Calculated properties

Nb2Pd2Pt (Cmcm, No. 63)
functional: r2SCAN meta-GGA
atomic volume: 16.0 Å^3/atom

AlHfPt6 (P4/mmm, No. 123)
functional: LDA (VWN)
electronic density of states near the Fermi level (within about 0.4 eV): 0.478 states/eV per atom

ZrO2, (110) film, about 7 Å thick, with Sn for the outermost Zr
functional: WC
calculated smallest valence-to-conduction band gap at the same k-point: 2.635 eV

O6Ta2V (P-31m, No. 162)
functional: r²SCAN+SOC
maximum site-projected spin moment: 2.571 μB
magnitude of the largest atomic orbital magnetic moment: 0.045 μB

CaCo2NSi2 (I4/mmm, No. 139), substitutional oxygen on the nitrogen site, sublattice concentration 1/5
functional: HSE06 hybrid DFT
electronic density of states near the Fermi level (within about 0.4 eV): 0.351 states/eV per atom

MnCoTe2 (P-4m2), sheet, 3 layers
functional: DFT-LDA
remark: doubtful: the cells may be in different spin or electronic states, so their differences needn't come from the stated change
workfunction: 4.52 eV

AuC2K (P4/mmm, No. 123)
functional: BEEF-vdW
ΔH_f: 0.04 eV/atom

L12 Cu3Pd (Pm-3m, No. 221), (311) face, film 5.5 angstroms in thickness
functional: r2SCAN meta-GGA
specific surface energy: 1.83 J m⁻²

AgHfTa (P4/nmm, No. 129), substitutional zirconium on the tantalum site, sublattice concentration 1/8
functional: r2SCAN meta-GGA
substitutional energy: 0.31 eV

Pd6AgBi (P4/mmm)
functional: MVS
electronic density of states near the Fermi level (within about 0.4 eV): 0.713 states/eV per atom

GeSb4SnTe8, nanosheet
functional: DFT (PBEsol)
ionization energy: 4.69 eV

V14MoIr (P4/mmm), neutral Ir-on-V antisite (site 2 of 5), 32-atom cell
functional: r²SCAN+SOC
electronic density of states near the Fermi level (within about 0.4 eV): 1.133 states/eV per atom

Cu2In3 (P-3m1, No. 164), substitutional tin on the indium site (11-fold site), sublattice concentration 1/18
functional: r²SCAN+D3(BJ)
electronic density of states near the Fermi level (within about 0.4 eV): 0.322 states/eV per atom

AlTaTiW (P4mm, No. 99), (110) face, film 11.5 angstroms in thickness
functional: DFT-LDA
electronic density of states near the Fermi level (within about 0.2 eV): 0.798 states/eV per atom

LaCu2BiO2Te2 (P4mm), neutral Te-on-Cu antisite, 32-atom cell, from the pure elements
functional: r2SCAN meta-GGA
formation enthalpy: 2.14 eV

InGaAs2 (I-42m), neutral As-on-Ga antisite (site 1 of 2), 32-atom cell, from the pure elements
functional: PET-MAD-S 1.6 (machine-learned potential)
formation enthalpy: 1.95 eV